{"formula": "AuAg2In", "sg": "P-3m1", "xc": "DFT-PBEsol", "ΔHf [eV atom⁻¹]": 0.02}
{"formula": "NbSiC2", "sg": "P63mc", "xc": "LAK", "remark": "doubtful: it includes the strain energy of another functional's geometry", "ΔHf [eV atom⁻¹]": 0.07}
{"formula": "AgRhO2", "sg": "R-3m", "xc": "DFT-PBE", "remark": "doubtful: it relaxed to a cell whose proportions differ from the given one's by over 8%", "ΔHf [eV atom⁻¹]": -0.35}
{"formula": "TaW2Nb", "sg": "Pmmm", "xc": "DFT-PBEsol", "ΔHf [eV atom⁻¹]": -0.06}
{"formula": "Ti2RuMo", "sg": "P4/mmm", "xc": "DFT (LDA)", "ΔHf [eV atom⁻¹]": -0.43}
{"formula": "PtAgCu2", "sg": "I-4m2", "xc": "DFT-r2SCAN", "ΔHf [eV atom⁻¹]": -0.01}
{"formula": "TiAg2Al", "sg": "P4mm", "xc": "DFT (LDA)", "ΔHf [eV atom⁻¹]": -0.18}
{"formula": "Ca2AsBr", "sg": "R-3m", "xc": "PBEsol+D3", "ΔHf [eV atom⁻¹]": -1.83}